Simulation summary

Formula, Space group, Case, Theory, Remark, Result
hexagonal ZnMgO2, "P6_3mc, hexagonal", "neutral v_{O} (next to 1 Mg and 3 Zn), 32-atom cell, μ_i = μ_i(pure element)", LDA, doubtful: it includes the strain energy of another functional's geometry, formation energy 5.1 eV
NiAs-type AlAs, -, "Re_{Al}, 1-in-36 replacement", PBEsol, doubtful, density of states within about 0.4 eV of the Fermi level 0.289 states/eV per atom
hexagonal Ni5Si3, "P6_3/mcm, hexagonal", "neutral v_{Ni} (5-fold site), 32-site supercell", optB88-vdW, "doubtful: the average over energy may be far from the value at the Fermi level itself, and can even change the other way", density of states within about 0.4 eV of the Fermi level 0.377 states/eV per atom
Ba2AuCuAs2, P-6m2, "(11-20) surface, 4.4 Å film", r2SCAN+D3(BJ)-ATM+SOC, doubtful: it includes the strain energy of another functional's geometry, surface energy 0.8 J/m²
hexagonal Y2O3, P-3m1, "Mn substituting for Y, 1 in 12", PBEsol, -, net spin moment of the cell 4 μB; largest spin moment on one atom 2.975 μB
trigonal HgCdTe2, "P3m1, trigonal", "Li_{Hg} (site 2 of 2), 1-in-8 replacement", WC, doubtful: it includes the strain energy of another functional's geometry, substitution energy -0.9 eV
orthorhombic RhIr4Y2B4, "Fmmm, orthorhombic", "neutral v_{Y}, 33-site supercell", r2SCAN, -, density of states within about 0.4 eV of the Fermi level 0.169 states/eV per atom
tetragonal In3S4, "I4_1/amd, tetragonal", "Zr_{In} (6-fold site), 1-in-12 replacement", r2SCAN, -, density of states within about 0.4 eV of the Fermi level 0.382 states/eV per atom